ordered Ba0.25Ca0.75O in Cmmm, #65 by DFT-LDA => theoretical Eg (direct) 2.703 eV
Rb2CsNbO4 in Aem2 by DFT (PBEsol) => volume per atom 24.7 Å³ per atom
Ir7In in Fm-3m by DFT-LDA => volume per atom 14.4 Å³ per atom
W3Sr2O8 in C2/m, #12, biaxial ε∥ = -1.2%, (010) plane by DFT (PBEsol) => density of states within about 0.4 eV of the Fermi energy 0.130 states/eV per atom, E_strained − E_unstrained 3.764 meV per atom, average in-plane stress (σxx + σyy)/2 (tensile > 0) -3.641 GPa